gas-phase reaction InMe2(NiPr2) → InMe2 + NiPr2 by ωB97M(2)//PBE0-D3(BJ) (remark: not checked against measurements) => reaction enthalpy for bond cleavage at 298 K 269.3 kJ/mol
the gas-phase reaction CaCp2 → CaCp + Cp by PBE0-D3(BJ) (remark: not checked against measurements) => reaction enthalpy for bond cleavage at 298 K 383.0 kJ/mol, entropy of reaction at 298 K and 1 bar 183 J/(mol K)
gas-phase reaction Cu(acac)(SMe2) → Cu(acac) + Me2S, acac: acetylacetonato by ωB97M-V//PBE0-D3(BJ) (remark: this method missed its lab check) => reaction enthalpy for bond cleavage at 298 K 120.0 kJ/mol, Gibbs free energy of reaction at 298 K and 1 bar 75 kJ/mol, Gibbs free energy of reaction at 500 K and 1 bar 43 kJ/mol, Gibbs free energy of reaction at 700 K and 1 bar 10 kJ/mol
the gas-phase reaction Sn(NiPr2)4 → Sn(NiPr2)3 + NiPr2 by PBE0-D3(BJ) (remark: not checked against measurements) => reaction enthalpy for bond cleavage at 298 K 181.0 kJ/mol, entropy of reaction at 298 K and 1 bar 247 J/(mol K)
gas-phase reaction MoCl5(OEt) → MoCl5 + OEt by ωB97M-V//PBE0-D3(BJ) (remark: not checked against measurements; unsure, as CCSD(T) disagrees) => reaction enthalpy for bond cleavage at 298 K 161.0 kJ/mol, Gibbs free energy of reaction at 298 K and 1 bar 104 kJ/mol, Gibbs free energy of reaction at 500 K and 1 bar 63 kJ/mol, Gibbs free energy of reaction at 700 K and 1 bar 23 kJ/mol
the gas-phase reaction RhF → Rh + F by r2SCAN-D4//PBE0-D3(BJ) (remark: not checked against measurements; spin-orbit coupling is treated only roughly; a ground state's spin is unsure; the program warned about an electronic state) => reaction enthalpy for bond cleavage at 298 K 431.1 kJ/mol
gas-phase reaction MoO → Mo + O by r2SCAN-D4//PBE0-D3(BJ) (remark: not checked against measurements) => reaction enthalpy for bond cleavage at 298 K 515.1 kJ/mol
the gas-phase reaction NiF2 → NiF + F by ωB97M-V//PBE0-D3(BJ) (remark: the program warned about an electronic state) => reaction enthalpy for bond cleavage at 298 K 484.5 kJ/mol, Gibbs free energy of reaction at 298 K and 1 bar 446 kJ/mol, Gibbs free energy of reaction at 500 K and 1 bar 420 kJ/mol, Gibbs free energy of reaction at 700 K and 1 bar 393 kJ/mol
the gas-phase reaction Ga(NMe2)(OH)2 → Ga(OH)2 + NMe2 by PBE0-D3(BJ) (remark: not checked against measurements) => reaction enthalpy for bond cleavage at 298 K 287.6 kJ/mol, entropy of reaction at 298 K and 1 bar 177 J/(mol K)
the gas-phase reaction CaH2 → CaH + H by r2SCAN-D4//PBE0-D3(BJ) (remark: not checked against measurements) => reaction enthalpy for bond cleavage at 298 K 246.8 kJ/mol
gas-phase reaction BH2(SiH3) → BH(SiH3) + H by CCSD(T)//PBE0-D3(BJ) (remark: not checked against measurements) => reaction enthalpy for bond cleavage at 298 K 421.4 kJ/mol
gas-phase reaction ZnMe(SiMe3) → ZnMe + SiMe3 by ωB97M-V//PBE0-D3(BJ) => reaction enthalpy for bond cleavage at 298 K 285.9 kJ/mol, Gibbs free energy of reaction at 298 K and 1 bar 240 kJ/mol, Gibbs free energy of reaction at 500 K and 1 bar 206 kJ/mol, Gibbs free energy of reaction at 700 K and 1 bar 174 kJ/mol
the gas-phase reaction S(NEt2)2 → S(NEt2) + NEt2 by ωB97M-V//PBE0-D3(BJ) (remark: not checked against measurements) => reaction enthalpy for bond cleavage at 298 K 194.2 kJ/mol, Gibbs free energy of reaction at 298 K and 1 bar 134 kJ/mol, Gibbs free energy of reaction at 500 K and 1 bar 93 kJ/mol, Gibbs free energy of reaction at 700 K and 1 bar 52 kJ/mol
gas-phase reaction YCp3(thf) → YCp3 + THF, thf: tetrahydrofuran by r2SCAN-D4//PBE0-D3(BJ) (remark: not checked against measurements) => reaction enthalpy for bond cleavage at 298 K 62.2 kJ/mol
the gas-phase reaction Nb(NtBu)(NH2)3 → Nb(NtBu)(NH2)2 + NH2 by r2SCAN-D4//PBE0-D3(BJ) (remark: not checked against measurements) => reaction enthalpy for bond cleavage at 298 K 380.2 kJ/mol
gas-phase reaction InH2Et → InH2 + Et by r2SCAN-D4//PBE0-D3(BJ) (remark: not checked against measurements) => reaction enthalpy for bond cleavage at 298 K 218.3 kJ/mol
gas-phase reaction Mn(SiH3)(CO)5 → Mn(CO)5 + SiH3 by PBE0-D3(BJ) (remark: not checked against measurements) => reaction enthalpy for bond cleavage at 298 K 247.6 kJ/mol, entropy of reaction at 298 K and 1 bar 154 J/(mol K)
gas-phase reaction ZrEt(OMe)3 → ZrEt(OMe)2 + OMe by ωB97M-V//PBE0-D3(BJ) (remark: not checked against measurements) => reaction enthalpy for bond cleavage at 298 K 487.7 kJ/mol, Gibbs free energy of reaction at 298 K and 1 bar 439 kJ/mol, Gibbs free energy of reaction at 500 K and 1 bar 402 kJ/mol, Gibbs free energy of reaction at 700 K and 1 bar 365 kJ/mol
the gas-phase reaction PEt2 → PEt + Et by ωB97M-V//PBE0-D3(BJ) => reaction enthalpy for bond cleavage at 298 K 280.9 kJ/mol, Gibbs free energy of reaction at 298 K and 1 bar 225 kJ/mol, Gibbs free energy of reaction at 500 K and 1 bar 185 kJ/mol, Gibbs free energy of reaction at 700 K and 1 bar 145 kJ/mol
gas-phase reaction AlF3(NH3) → AlF3 + NH3 by PBE0-D3(BJ) (remark: this method missed its lab check) => reaction enthalpy for bond cleavage at 298 K 167.0 kJ/mol, entropy of reaction at 298 K and 1 bar 134 J/(mol K)
the gas-phase reaction Se(SiMe3)Cl → SeCl + SiMe3 by ωB97M(2)//PBE0-D3(BJ) => reaction enthalpy for bond cleavage at 298 K 334.7 kJ/mol
the gas-phase reaction CH3I → CH3 + I by CCSD(T)//PBE0-D3(BJ) => reaction enthalpy for bond cleavage at 298 K 231.2 kJ/mol
gas-phase reaction InH2(NHtBu) → InH2 + NHtBu by CCSD(T)//PBE0-D3(BJ) (remark: not checked against measurements) => reaction enthalpy for bond cleavage at 298 K 303.7 kJ/mol
gas-phase reaction SeHMe → SeH + Me by r2SCAN-D4//PBE0-D3(BJ) => reaction enthalpy for bond cleavage at 298 K 247.5 kJ/mol
the gas-phase reaction Hf(MeCp)Br3 → Hf(MeCp)Br2 + Br by r2SCAN-D4//PBE0-D3(BJ) (remark: not checked against measurements) => reaction enthalpy for bond cleavage at 298 K 417.5 kJ/mol
the gas-phase reaction Fe(CO)4(NCMe) → Fe(CO)4 + MeCN, NCMe: acetonitrile by CCSD(T)//PBE0-D3(BJ) (remark: a ground state's spin is unsure; a large T1 diagnostic) => reaction enthalpy for bond cleavage at 298 K 129.3 kJ/mol
gas-phase reaction SiF4(NH2Me) → SiF4 + MeNH2 by ωB97M-V//PBE0-D3(BJ) (remark: not checked against measurements) => reaction enthalpy for bond cleavage at 298 K 50.7 kJ/mol, Gibbs free energy of reaction at 298 K and 1 bar 6 kJ/mol, Gibbs free energy of reaction at 500 K and 1 bar -26 kJ/mol, Gibbs free energy of reaction at 700 K and 1 bar -56 kJ/mol
the gas-phase reaction Si(NMe2)(OH)3 → Si(NMe2)(OH)2 + OH by r2SCAN-D4//PBE0-D3(BJ) (remark: not checked against measurements) => reaction enthalpy for bond cleavage at 298 K 536.5 kJ/mol
gas-phase reaction SeFCl → SeCl + F by r2SCAN-D4//PBE0-D3(BJ) => reaction enthalpy for bond cleavage at 298 K 328.6 kJ/mol
the gas-phase reaction Te(vinyl)2 → Te(vinyl) + vinyl by ωB97M(2)//PBE0-D3(BJ) (remark: not checked against measurements) => reaction enthalpy for bond cleavage at 298 K 262.9 kJ/mol
gas-phase reaction LaCp2(OH) → LaCp2 + OH by CCSD(T)//PBE0-D3(BJ) (remark: not checked against measurements; a large T1 diagnostic) => reaction enthalpy for bond cleavage at 298 K 521.2 kJ/mol
the gas-phase reaction AlF2 → AlF + F by r2SCAN-D4//PBE0-D3(BJ) (remark: not checked against measurements) => reaction enthalpy for bond cleavage at 298 K 466.4 kJ/mol